Simulation summary

r2SCAN+SOC gives Pt4NiCu11 in Fmmm, no. 69 a density of states within about 0.4 eV of the Fermi energy of 0.614 states/eV per atom. DFT-r2SCAN gives Pb substituting for Ag in Mg3Ag2Ga9 in C2/m (1 in 4) a density of states within about 0.4 eV of the Fermi energy of 0.317 states/eV per atom. DFT-HSE06 predicts that Bi at the Sn position in HfCuSn in I4/mmm, no. 139 (sublattice concentration 1/10) has a density of states within about 0.4 eV of the Fermi energy of 0.255 states/eV per atom. r2SCAN+rVV10 gives Pb substituting for Mn in MnCo2Al in Fm-3m (12.5% Pb) a density of states within about 0.4 eV of the Fermi energy of 0.670 states/eV per atom, a near-EF spin polarization of 14.14 %, a net spin magnetization integrated over the cell of 32.11 Bohr magnetons and a maximum spin magnetic moment on a single atom of 3.073 Bohr magnetons. DFT-HSE06 predicts that a neutral vacancy on the S sublattice (next to 3 Mo and 1 Y) in Chevrel-phase YMo6S8 (30-atom supercell) has a density of states within about 0.4 eV of the Fermi energy of 0.214 states/eV per atom. r2SCAN+SOC gives Pb at the Au position in beta-Ti3Au in Pm-3n, no. 223 (sublattice concentration 1/8) a density of states within about 0.4 eV of the Fermi energy of 0.949 states/eV per atom. r2SCAN+D3(BJ)-ATM predicts that Sr3Ca4Zn in P4/mmm has a density of states within about 0.4 eV of the Fermi energy of 1.091 states/eV per atom. BEEF-vdW gives a neutral vacancy on the Sn sublattice (site 3 of 3) in Sr2Mg3GaSn4 in P-4m2, no. 115 (30-atom supercell) a density of states within about 0.4 eV of the Fermi energy of 0.381 states/eV per atom.